DFT results

DFT-LDA run on layered hexagonal AlN co-doped with 25 cat% Zn and 12.5 cat% Ta, held flat, zero pressure, one Al30Zn12Ta6N48 SQS (remark: not checked against measurements) finished: total energy difference with respect to the wurtzite phase = 131.5 meV per formula unit
LC-ωPBE-D3(BJ)/SMD//B3LYP-D4 with no outer waters run on aqueous-phase complexation reaction TaO(OH)3(H2O)2 + C4H7NO4 ⇌ Ta(C4H5NO4)(OH)3 + 3 H2O, ligand, in any protonation state: iminodiacetate (remark: not checked against measurements, and ωB97M-V/SMD's mean absolute error on binding constants is 8.1 log units) finished: log Keq at 25 °C = 15.9
scalar-relativistic r²SCAN run on an isolated pair of neutral Co and Xe atoms, lowest electronic state found, the interaction energy over the bare nuclei's repulsion (remark: not checked against measurements; r2SCAN's free Co atom has a configuration that isn't the lowest in CCSD(T)) finished: screening function χ at an internuclear separation of 1.6 Å = 0.000893, screening function χ at an internuclear separation of 1.8 Å = 0.000421, screening function χ at an internuclear separation of 2 Å = 0.000200, screening function χ at an internuclear separation of 2.2 Å = 8.67e-05, screening function χ at an internuclear separation of 2.4 Å = 2.67e-05, screening function χ at an internuclear separation of 2.6 Å = 1.78e-06
r²SCAN-D4//ωB97X-D3(BJ) run on gas-phase reaction SiCl3(CH2CH2CH3) + Si(CH3)(OSiH3)3 → SiCl2(CH3)(CH2CH2CH3) + SiCl(OSiH3)3, second reactant: a molecular model of a methyl; surface modeled: a low-k organosilicate (remark: not checked against measurements) finished: ΔH_rxn at 298 K = -6.3 kJ mol⁻¹
RPA@PBEsol//r²SCAN+rVV10 run on H2O on θ = 0.25 ML O (hcp hollows, 2×2) on Ru(0001), adsorbed without dissociation, 0.99/nm² (remark: not checked against measurements) finished: electronic adsorption energy ΔE_ads, exothermic negative = -0.77 eV
r²SCAN+rVV10 run on clean Si(001)-2×1, reaction SiHCl3(g) → SiCl3* + H* (dissociative adsorption) at neighbouring atoms of two dimers in one row (bare Si and bare Si), 2.36 nm² cell (remark: the path was followed in a higher electronic state) finished: ΔZPE of reaction (separated reactants → product) = 0.02 eV
r²SCAN+rVV10 run on monoclinic (P21/c) ZrO2 with Y on 12.5% of the cation sites, Ce on 6.25% of the cation sites and compensating vacancies on 3.12% of the O sites, stress-free, one quasi-random Zr26Y4Ce2O62 cell finished: effective coordination number of oxygen = 3.4, average bond distance of O to its bonded neighbors = 2.156 Å
HSE06 on r²SCAN geometries run on amorphous InZnO_x (In/Zn = 1/1), O atom (bonded to 2 In and 2 Zn; 2.70 Å from the defect) (the lower in coupling of 2 such) at an O vacancy holding one H (charge -1; as H on metal; the missing O was bonded to 3 In and 1 Zn; nearest metals In at 1.7 Å, In at 2.3 Å, In at 2.5 Å, In at 2.5 Å and Zn at 3.5 Å) (remark: such values missed their lab check; a learned potential made the glass; it may ionize in a larger cell; metals trap two of the electrons, and in HSE06 such forms are almost never as stable as charge +1) finished: oxygen-17 quadrupolar coupling C_Q = -2.13 MHz
r2SCAN meta-GGA run on amorphous InGaZnO4, Zn atom (bonded to 5 O; 3.02 Å from the defect) at an O vacancy holding one H (charge +1; as H on metal; the missing O was bonded to 3 In and 1 Zn; nearest metals Zn at 1.8 Å, In at 2.2 Å, In at 2.3 Å, In at 2.5 Å and Zn at 3.0 Å) (remark: not checked against measurements; a learned potential made the glass; without the cell's charged background, about 0.2 eV higher per unit of positive charge; with the core hole its sign may differ) finished: ΔEB(Zn 1s, initial state) with respect to the pristine-film Zn average = 0.13 eV, change in the atom's initial-state Zn 1s binding energy on introducing the defect = 0.11 eV
RPBE run on O diffusion along the coherent interface of Rh(111) with Ru(0001), coincidence lattice with 1:1 surface cells, θ = 0°, ε(Ru) = -0.6%, -0.6% (remark: the same calculation in r2SCAN missed its lab check; an idealized interface) finished: E_segr vs the solute in its ground-state site in bulk Rh (<0 = bound) = -0.31 eV
LAK on r²SCAN geometries run on amorphous Ga-Zn oxide (Ga:Zn = 1:2), Ga atom (neighbours O at 1.82, 1.83, 1.87 and 1.91 Å; nearest metal Zn at 3.02 Å; 5.03 Å from the defect) at an O vacancy (charge +1; the missing O was bonded to 1 Ga and 2 Zn; nearest metals Ga at 1.7 Å, Zn at 1.9 Å, Zn at 2.3 Å, Ga at 3.0 Å and Ga at 3.5 Å) (remark: a learned potential made the glass; this form is never the stable one in HSE06) finished: integrated s spin density within the atom's PAW sphere = 0.002 electrons, l = 1 projected spin population in the atom's PAW augmentation sphere = 0.002 electrons, d-projected spin population within the atomic PAW sphere = 0.001 electrons
r2SCAN meta-GGA run on the Σ25 (710)[001] symmetric tilt grain boundary in fcc Al (remark: not checked against measurements) finished: work of separation of the interface = 1.64 J m⁻²
HSE06 on r²SCAN geometries run on amorphous In-Ga-Zn oxide (In:Ga:Zn = 5:1:6), Zn atom (neighbours O at 1.90, 1.93 and 1.96 Å; nearest metal Zn at 2.97 Å; 1.92 Å from the defect) with the most spin in its sphere at an O vacancy (charge +1; the missing O was bonded to 4 Zn; nearest metals Zn at 1.8 Å, Zn at 1.8 Å, Zn at 1.9 Å, Zn at 2.1 Å and Ga at 3.4 Å) (remark: not checked against measurements; a learned potential made the glass; it may ionize in a larger cell; the isotropic part lacks core polarization; this form is never the stable one in HSE06) finished: Fermi contact term a_iso for ⁶⁷Zn = 154 MHz, principal value of A(⁶⁷Zn) with the smallest magnitude = 144 MHz, intermediate-magnitude principal component of the zinc-67 hyperfine interaction = 148 MHz, largest-magnitude ⁶⁷Zn A-tensor principal component = 170 MHz
HSE06 on r²SCAN geometries run on amorphous 2:2:1 indium-gallium-zinc oxide, Zn atom (bonded to 4 O; 2.84 Å from the defect) at interstitial H (charge +1; as a hydroxyl; nearest metals Ga at 2.5 Å, In at 2.7 Å, Ga at 2.8 Å, Zn at 2.8 Å and In at 2.9 Å) (remark: such values missed their lab check; a learned potential made the glass) finished: electric quadrupole interaction constant C_Q(⁶⁷Zn) = 13.9 MHz
r²SCAN+rVV10 run on a-SiO2 surface, OH coverage 4.1 nm⁻², reaction O-H* + SiMe3(OMe) → O-SiMe3* + MeOH (first ligand exchange), A = 1.45 nm² per surface cell (remark: one patch of a glass that a learned potential made) finished: net charge of the reacting H atom from Bader analysis of the transition state = 0.65 e, net charge of the reacting Si atom from Bader analysis of the transition state = 3.02 e
DFT-LDA run on polar orthorhombic (Pca21) HfO2 with Ni on 6.25% of the cation sites and compensating vacancies on 3.12% of the O sites, stress-free, one quasi-random Hf30Ni2O62 cell (remark: the gap is narrow, which makes responses unsure) finished: mean static dielectric constant at fixed strain = 20.8, low-frequency dielectric constant along [100], the long axis, at constant strain = 18.7, static dielectric tensor component ε22 at constant strain = 22.0, static relative permittivity εr along the polar c-axis at constant strain = 21.8
DFT (PBEsol) run on tetragonal (P42/nmc) ZrO2 with Y on 6.25% of the cation sites and compensating vacancies on 1.56% of the O sites, with the dopants filling adjacent cation planes in turn, normal to the polar phase's c axis, stress-free, Zr30Y2O63 cell (remark: the same calculation in r2SCAN+rVV10 missed its lab check) finished: energy above the polar orthorhombic phase (Pca2_1) = -2.5 meV per formula unit
B2GP-PLYP-D3(BJ)//ωB97X-D3(BJ) run on the gas-phase ion-pair formation e⁻ + RhF2Cl → RhF2⁺ + Cl⁻ + e⁻ (remark: not checked against measurements) finished: thermochemical reaction threshold ΔE(0 K) = 9.24 eV
RPBE on r²SCAN+rVV10 geometries run on one Bi atom on unsupported monolayer h-BN with one missing N atom (remark: the same calculation in r2SCAN+rVV10 missed its lab check) finished: binding energy at the most stable site, relative to the free atom (positive = bound) = 2.75 eV, ETS − E_free atom for penetration through the sheet = 5.09 eV, energy at the most stable site relative to an adatom on the pristine sheet = -2.87 eV, energy at the top of the pass-through path measured from the adatom state on the pristine monolayer = 4.97 eV
a collision-limit estimate on ωB97M(2)//PBE0-D3(BJ) run on gas-phase reaction SnEt3 → SnEt2 + Et (remark: not checked against measurements) finished: log10 of an upper bound on the high-pressure rate constant in s⁻¹ at 200 °C = 2.2, log10 of an upper bound on the high-pressure rate constant in s⁻¹ at 300 °C = 5.2, log10 of an upper bound on the high-pressure rate constant in s⁻¹ at 400 °C = 7.3
RPBE//r²SCAN+rVV10 run on Ge(001)-2×1, otherwise covered with H, at +1.5% in-plane strain, reaction Cl* + H* → HCl(g) (recombinative desorption) at neighbouring atoms of two dimers in one row (Ge-Cl and Ge-H), A = 2.64 nm² per surface cell (remark: r2SCAN+rVV10 missed its lab check on barriers; no saddle was found) finished: forward activation energy = 1.66 eV
DFT (PBEsol) run on a single Au adatom at an A step (with a square microfacet) of Au(111) (remark: the same calculation in r2SCAN+rVV10 missed its lab check on metal adatoms) finished: Ead at the lower side of the step edge (isolated-atom reference, negative = stable) = -3.525 eV
PBE0-D3(BJ) run on gaseous Hf(NMe2)4(OMe2) finished: molecular dipole = 3.22 D, E_HOMO = -5.23 eV, calculated HOMO–LUMO gap = 4.88 eV, zero-point vibrational correction = 1068.2 kJ mol⁻¹, standard molar entropy at 298 K = 712 J/(mol K), harmonic frequency of the strongest IR band = 2945 cm⁻¹
r²SCAN + a Boltzmann size-effect model run on Al5Mo intermetallic (space group R-3c), monocrystalline with (0001) top facet, current flow along [11-20], zero surface specularity (remark: not checked against measurements; its bulk resistivity comes from a calculation that missed its lab check) finished: resistivity at 295 K for a film thickness of 5 nm = 47.6 μΩ·cm, resistivity at 295 K for a film thickness of 10 nm = 34.4 μΩ·cm, resistivity at 295 K for a film thickness of 20 nm = 27.3 μΩ·cm
transition-state theory on optB88-vdW//r²SCAN+rVV10 run on amorphous Al2O3 with 7.2×10¹⁴ OH/cm², reaction O-H* + MoCl5 → O-MoCl4* + HCl at a full inhibitor layer of (dimethylamino)dimethyl(octyl)silane (bound by SiMe2(nOct)(NMe2) + H* → SiC10H23* + C2H7N; 2.7 per nm²), less one molecule per cell,, 1.11 nm² slab cell, gas phase at 10 Pa (remark: not checked against measurements; energies may be too low, as the slab itself rearranged; one patch of a glass that a learned potential made; the slab has a lower form; with estimated vibrations) finished: lg(r_net / s⁻¹) per site, competing pathways excluded, T = 250 °C = -0.4, lg(r_net / s⁻¹) per site, competing pathways excluded, T = 400 °C = -0.7, lg(r_net / s⁻¹) per site, competing pathways excluded, T = 550 °C = -0.9
RPBE on rescaled r²SCAN geometries run on TiSi2 (space group Fddd), H trapped at a vacancy of Si, H next to 1 Si and 2 Ti, including the vacancy's formation, H taken from H2 gas, removed Si referred to the pure element (remark: not checked against measurements) finished: solution energy without ZPE correction = 2.32 eV, heat of solution with the ZPE correction calculated in r2SCAN = 2.36 eV
transition-state theory on r²SCAN-D4//PBE0-D3(BJ) with Lindemann falloff run on the gas-phase reaction SiH3OCH(CH2N(CH3)2)(CH3) → Hdmap + SiH2, Hdmap: 1-dimethylamino-2-propanol (remark: the same calculation in ωB97M-V missed its lab check on main-group rates; the saddle lies below the separated products) finished: log10 of the rate coefficient in s⁻¹ at 300 °C with N2 as bath gas at 100 Pa = -11.4
r²SCAN+rVV10 run on substrate-free Hf0.5Zr0.5O2 film with a thickness of 8 cation layers, cut parallel to the (011) plane of the polar Pca21 crystal, polar axis: c, ordering: alternate Hf/Zr planes, positive face: F⁻ added, negative face: O → F, count on each face: 1 per 37 Å² cell (remark: not checked against measurements) finished: mean M–(μ_2-F) bond distance on the face with negative bound charge = 2.20 Å, average partial charge (Bader) of F with cation coordination number 2 at the negative polar surface = -0.79 e, mean M–(μ_2-O) bond distance on the face with negative bound charge = 2.03 Å, average partial charge (Bader) of O with cation coordination number 2 at the negative polar surface = -1.28 e, mean M–(μ_3-O) bond distance on the face with negative bound charge = 2.11 Å, average partial charge (Bader) of O with cation coordination number 3 at the negative polar surface = -1.31 e
ωB97X-D3(BJ) run on gaseous WCl3(OH)⁻, quartet, anion of: trichloro(hydroxo)tungsten finished: highest Cl Hirshfeld spin population = 0.14, unpaired spin population on the hydroxyl ligand from Hirshfeld analysis = 0.08
r²SCAN+rVV10 run on P21/c monoclinic phase of HfO2 with Mg dopants at 3.12% of cation sites and charge-neutralizing O vacancies at 1.56% of sites, epitaxially strained to the (111) plane of the polar phase at +2% biaxial strain, in its own lowest-energy orientation, single Hf31MgO63 SQS finished: Q_Bader(Mg), mean = 1.77 e, Q_Bader(Hf), mean = 2.72 e, Q_Bader(O), mean = -1.36 e
transition-state theory on rev-vdW-DF2//r²SCAN+rVV10 run on hydroxylated monoclinic ZrO2(-111) with 4.5 bridging OH nm⁻², HfCl4 adsorbed on a full inhibitor layer of butylphosphonic acid (bound by BuPO3H2 + OH* → PC4H10O3* + H2O; 4.5 per nm²), less one molecule per cell,, A = 1.33 nm² per cell (remark: not checked against measurements; a better pose may have been missed; the reference layer relaxed to a lower form; with estimated vibrations) finished: log10[k_des,mol (s⁻¹)] at 150 °C = 12.8
CCSD(T)//PBE0-D3(BJ) run on the gas-phase reaction AlMe2(OtBu) → AlMe2 + OtBu (remark: not checked against measurements) finished: bond dissociation enthalpy at 298 K = 501.2 kJ mol⁻¹